DFT results

gallium zinc oxide (amorphous, 2 Ga per 1 Zn), Ga atom (bonded to 4 O; 2.70 Å from the defect) at interstitial H (charge -1; as a hydroxyl; nearest metals Ga at 2.4 Å, Zn at 2.4 Å, Ga at 2.7 Å, Ga at 2.9 Å and Ga at 2.9 Å)
functional: r²SCAN
remark: such values missed their lab check; a learned potential made the glass; metals trap two of the electrons, and in HSE06 such forms are almost never as stable as charge +1; includes a lasting rearrangement of the glass
⁷¹Ga quadrupolar coupling constant C_Q: -21.4 MHz
electric field gradient asymmetry parameter: 0.41

PtY2 (Pnma, No. 62), r²SCAN geometry, b < a < c setting
functional: r2SCAN + Boltzmann transport with a constant mean free path
remark: not checked against measurements
transverse Lorentz-force magnetoresistance Δρ/ρ (mean over three axes, B × MFP = 100 T nm): 2.5 %
transverse Lorentz-force magnetoresistance Δρ/ρ (mean over three axes, B × MFP = 1000 T nm): 53 %
orbital Δρ_∥/ρ_0 averaged over three axes at Bℓ = 100 T·nm: 1.0 %
orbital Δρ_∥/ρ_0 averaged over three axes at Bℓ = 1000 T·nm: 16 %

a-InGaZnO4 model prepared by cooling at 3 K/ps, O atom (bonded to 1 In, 1 Ga and 2 Zn at 1.87 to 2.18 Å), pristine, quenched model 1
functional: LAK on r2SCAN geometries
remark: such values missed their lab check; a learned potential made the glass
C_Q (e²qQ/h) of ¹⁷O: -2.30 MHz

aqueous half-reaction [MoOF3(OH)2]²⁻ + H⁺ + e⁻ ⇌ [MoF3(OH)3]²⁻
functional: PBE0-D3(BJ)/SMD//B3LYP-D4 with no outer waters
remark: the same calculation in ωB97M-V/SMD missed its lab check; the method's mean absolute error on like measurements is 0.38 V; a species may have a lower form
standard reduction potential E° versus the standard hydrogen electrode: -0.40 V

cyclo[CCCH2CHCHCCH2CH] adsorbed on Rh(111)
functional: RPBE//rev-vdW-DF2
remark: the same calculation in rev-vdW-DF2 missed its lab check
ΔE_form (ref. CH4(g) and H2(g)): 10.68 eV

free-standing (101) slab of tetragonal (P42/nmc) ZrO2 with 6 cation layers, bare slab with 2 Y replacing Zr in the second cation layer and 1 oxygen vacancy per 45 Å² in-plane cell, indices in the 3.6 × 3.6 × 5.2 Å basis
functional: r2SCAN+rVV10
remark: not checked against measurements
average effective coordination number of Y: 7.6
mean Y–ligand bond length: 2.324 angstrom
average atoms-in-molecules (AIM) charge on yttrium: 2.26 e
closest Y···Y contact distance: 3.63 angstrom
d_min(Y–V_O): 4.05 angstrom
bond-vector change averaged over bonds far from the dopants: 0.03 angstrom

single gas-phase pair of neutral He and Hg atoms, energies in the center-of-mass system, classical scattering by the repulsive branch of the lowest state identified
functional: scalar-relativistic PBE0
remark: not checked against measurements
elastic momentum-transfer cross section Q_m at 100 eV: 1.86 Å²
elastic momentum-transfer cross section Q_m at 300 eV: 0.960 Å²
elastic momentum-transfer cross section Q_m at 1000 eV: 0.416 Å²
elastic momentum-transfer cross section Q_m at 3000 eV: 0.166 Å²

rhombohedral lanthanum aluminate (R-3c, No. 167), hydrogen interstitial (H_i), charge -1, atom: O with 2 Al at 1.92 Å and 4 La at 2.45 to 2.95 Å, 2.1 Å from the defect
functional: r²SCAN
ground-state q_Bader(O): -1.53 e
Bader charge difference Δq of O (defective minus pristine crystal): 0.02 e

P on In's site in free-standing monolayer InSe
functional: dielectric-dependent range-separated hybrid r2SCAN
remark: a charge is only barely stable; such values missed their lab check
(-1/-2) thermodynamic transition level above the valence band edge: 3.09 eV
(-1/-2) thermodynamic transition level below the conduction band edge: 0.09 eV
defect level ε(-1/-2) with respect to the vacuum level: -3.85 eV

amorphous SiO2 surface with an OH density of 4.1 nm⁻², etch step (*O)2SiF2 + HF(g) + HF(g) → (*O)SiF3 + *OH + HF(g) (HF breaking the Si-O back bond, with a second HF as the proton's relay; once the site has reacted with 1 HF), site with one Si atom initially bonded to two F (1.57, 1.57 Å) and two O (1.61, 1.61 Å), 1.45 nm² surface cell
functional: r2SCAN+rVV10
remark: one patch of a glass that a learned potential made; one site of one small amorphous model; the surface is metastable, as it has a lower form
q_TS(Si) of the reacting atom (Bader): 3.38 e
q_TS(O) of the reacting atom (Bader): -1.58 e

bare monoclinic-phase ZrO2 (-111) substrate, Hf atom (bonded to 4 N, and to 2 O of the surface) of intact adsorbed Hf(NMe2)4, adsorbate coverage of 0.75 per nm²
functional: PBEsol ΔSCF on r2SCAN+rVV10 geometries
remark: its lab check passed, but had no case like this; its calibration, in a metal, may not carry over; less sure for a transition metal in a compound
Hf 4f7/2 BE (vs. E_vac of the adsorbate-free surface, one-point calibration to experiment): 20.14 eV

N on O's site in amorphous In-Ga-Zn oxide (In:Ga:Zn = 1:2:1), at an O site originally bonded to Ga at 1.82 Å, Ga at 1.90 Å, In at 2.20 Å
functional: r²SCAN
remark: a learned potential made the glass; not checked against measurements, and a related check on crystals missed; the RPA puts such levels lower in energy; one site in one model
(+1/-1) thermodynamic transition level below the conduction band edge: 0.83 eV

Ruddlesden-Popper Ba2HfO4, (001) film at -2% biaxial strain, space group I4/mmm, the ideal Ruddlesden-Popper cell's axes a ≤ b
functional: DFT-LDA
remark: not checked against measurements
unit-cell dimension a: 4.033 angstrom
length of lattice vector b: 4.033 angstrom
cell length c: 13.405 angstrom
unit-cell volume per formula unit (V/Z): 109.00 Å³
mean bridging-anion bond angle between neighbouring octahedra: 180.0 degrees

PZT 50/50 (Pb2ZrTiO6) (R3m, No. 160), carbon replacing oxygen (C_O), 9b site bonded to 1 Zr, 1 Ti and 1 Pb, average bond length 2.19 Å
functional: DD-RSH-CAM
minimum C–O interatomic distance in charge state +6: 1.26 angstrom
distance of the C atom from the lattice site, charge +6: 2.11 angstrom
minimum C–O interatomic distance in charge state +4: 1.26 angstrom
distance of the C atom from the lattice site, charge +4: 1.26 angstrom
minimum C–Ti interatomic distance in charge state -2: 1.99 angstrom
distance of the C atom from the lattice site, charge -2: 0.10 angstrom

single gas-phase pair of neutral K and Br atoms, pair energy minus the sum of the isolated-atom energies, lowest state found
functional: scalar-relativistic CCSD(T)
remark: not checked against measurements
interatomic potential energy U(r) at r = 1.5 Å: 21.14 eV
interatomic potential energy U(r) at r = 1.6 Å: 14.55 eV
interatomic potential energy U(r) at r = 1.8 Å: 5.762 eV
interatomic potential energy U(r) at r = 2 Å: 0.815 eV
interatomic potential energy U(r) at r = 2.2 Å: -1.830 eV
interatomic potential energy U(r) at r = 2.4 Å: -3.138 eV

NH2/NH-terminated β-Si3N4(0001) (6.0 NH2/nm², 6.0 NH/nm²), etch step (*N)ZrF3 + HF(g) → *NH + ZrF4(g) (HF breaking the last Zr-N back bond; once the site has reacted with 2 HF; Zr in place of the reacting Si atom; the site also has a dative bond to *NH2), simulation box with 1.50 nm² in-plane area
functional: RPBE//r2SCAN+rVV10
remark: not checked against measurements; a lower adsorbed state, with the proton already passed, may exist
adsorption energy ΔE_ads of the unreacted species (more negative = more strongly bound): -0.35 eV

costibite cobalt antimony sulfide (Pmn2_1, No. 31), structure optimized with r2SCAN, axes chosen so that c > b > a
functional: PBEsol + Boltzmann transport with a constant mean free path
remark: the same calculation in r2SCAN missed its lab check; it has a gap, or nearly one, in some functional, so may be no metal
apparent carrier concentration from the magnitude of the mean Hall coefficient at 295 K: 0.451 ×10²² cm⁻³
μ_Hall/ℓ (T = 295 K, MFP ℓ in nm): 1.53 cm²/Vs

germanium (Ge) (P6_3/mmc, No. 194), Sb-on-Ge substitutional defect at the (0001)-plane I3 (T2) SF, charge state +1
functional: r2SCAN (VASP)
remark: not checked against measurements
ΔE_seg (site adjacent to the fault plane, nearest position, negative = segregation favored): 0.008 eV

wurtzite GaN co-doped with Ca (16.7% of cation sites) and Ti (16.7% of cation sites), (0001)-oriented film at -2% biaxial strain, single Ga32Ca8Ti8N48 special quasirandom structure
functional: GGA-PBEsol
remark: the same calculation in r2SCAN+rVV10 missed its lab check
ordinary component of the high-frequency dielectric tensor, E ⊥ c: 6.53
out-of-plane optical dielectric constant (parallel to c): 6.79

CCHCHCHCC adsorbed on Ru(10-15)
functional: RPBE//rev-vdW-DF2
remark: the same calculation in rev-vdW-DF2 missed its lab check
ΔE_form (ref. CH4(g) and H2(g)): 7.06 eV

Ca2InN (Cmcm, No. 63), r2SCAN-optimized geometry with lattice parameters a < c < b
functional: PBEsol + Boltzmann transport with a constant mean free path
remark: not checked against measurements
transverse Lorentz-force magnetoresistance Δρ/ρ (mean over three axes, B × MFP = 100 T nm): 1.7 %
transverse Lorentz-force magnetoresistance Δρ/ρ (mean over three axes, B × MFP = 1000 T nm): 63 %
orbital Δρ_∥/ρ_0 averaged over three axes at Bℓ = 100 T·nm: 0.46 %
orbital Δρ_∥/ρ_0 averaged over three axes at Bℓ = 1000 T·nm: 14 %

Ce-substituted Pca2₁ Hf0.5Zr0.5O2, 6.25% of cation sites, Hf15Zr15Ce2O64 SQS (one configuration), (001) film strained biaxially by 0%, collective polarization reversal, anions crossing the cation planes, Pbcm-mediated
functional: GGA-PBEsol
remark: the same calculation in r2SCAN+rVV10 missed its lab check; real films switch at far lower fields
forward-switching intrinsic E_c, from the steepest gradient of the energy–polarization path: 15.9 MV/cm
backward intrinsic coercive field (maximum-slope estimate from the switching path): 16.0 MV/cm

scandium-doped wurtzite AlN (25% of cation sites), ε = 0% (biaxial), (0001) film, Al36Sc12N48 SQS supercell, collective wurtzite-to-wurtzite inversion via the layered-hexagonal geometry
functional: GGA-PBEsol
remark: not checked against measurements
ferroelectric switching energy barrier: 240.2 meV per formula unit
relative energy of the reversed state (initial state = 0, dopants not redistributed): 3.4 meV per formula unit

H2O adsorbed on Si(111), with one Cl on each top Si atom, coverage 0.87 per nm², intact
functional: rev-vdW-DF2//r2SCAN+rVV10
remark: not checked against measurements
binding energy to the surface (negative if bound): -0.12 eV

non-crystalline HfO2 with 6.7 F atoms per square nanometre, ligand transfer F* + Hacac → acac* + HF, which hands acac to a top Hf atom (originally bonded to 5 F and 1 O), periodic surface cell, 1.19 nm² in area
functional: HSE06-D3(BJ)//r2SCAN+rVV10
remark: not checked against measurements; one patch of a glass that a learned potential made; the product has a lower form; the surface is metastable, as it has a lower form
net reaction energy including product desorption, relative to the separated reactants: 0.22 eV
desorption energy (E_des) of the gas-phase product: 0.95 eV

gas-phase reaction of Ni(PF3) with a free electron to produce Ni and the PF3⁻ anion
functional: B2GP-PLYP-D3(BJ)//ωB97X-D3(BJ)
remark: not checked against measurements; the double hybrid and the other functionals disagree
thermodynamic threshold energy at 0 K: 2.78 eV

bare AlN(10-10) surface, C atom (in C3H7O; bonded to H, O and 2 C) of reacted iPrOH (split into C3H7O (on Al) and H (on N)), adsorbate coverage of 1.08 per nm²
functional: r2SCAN on r2SCAN+rVV10 geometries
remark: other products may be lower
Bader atomic charge q(C) in the electronic ground state: 0.63 e
Bader charge on C in the core-hole state, including the charge of the hole: -0.49 e
Bader electron gain ΔN of the adsorbate in response to core ionization (overestimates the transferred charge): 0.13

polar orthorhombic (Pca21) HfO2 with Sn on 6.25% of the cation sites and uncompensated vacancies on 3.12% of the O sites, stress-free, one quasi-random Hf30Sn2O62 cell
functional: r²SCAN
remark: not checked against measurements
a-axis length: 5.268 angstrom
unit-cell dimension along the b axis: 5.017 angstrom
c-axis length: 5.079 angstrom

a-In–Ga–Zn–O with cation ratio In:Ga:Zn = 5:1:6, In atom (bonded to 5 O at 2.09 to 2.48 Å), pristine, quenched model 4
functional: LAK on r2SCAN geometries
remark: such values missed their lab check, which had only other elements; a learned potential made the glass
¹¹⁵In C_Q: 195 MHz

the aqueous cleavage of the Ge-O bond of Ge(OH)3-OSiH3 (a cluster model of SiGe's oxide) by HF2⁻, 3 further explicit waters, etchant at 1 mol/L, associative path
functional: DLPNO-CCSD(T)/CBS//B3LYP-D4 plus ωB97M-V/SMD solvation
remark: this method missed its lab check; the change with temperature is unreliable
log10(k_Eyring/s⁻¹) per bond at 80 °C with 1 mol/L etchant: 5.0

a free-standing (101) film of 6 cation layers cut from rutile (P42/mnm) SnO2, with 1 × (O added as a peroxide) on each face per 27 Å² cell
functional: r2SCAN+rVV10
remark: not checked against measurements
CN_eff (cation layer 1 from the surface, two-face average): 5.1
CN_eff (cation layer 2 from the surface, two-face average): 6.0
CN_eff (cation layer 3 from the surface, two-face average): 6.0

CO adsorbed on Mo(321)
functional: r2SCAN+rVV10//rev-vdW-DF2
remark: the same calculation in rev-vdW-DF2 missed its lab check
ΔE_ads (negative for stable adsorption): -2.42 eV
formation energy referenced to gas-phase CH4, H2O and H2: 0.65 eV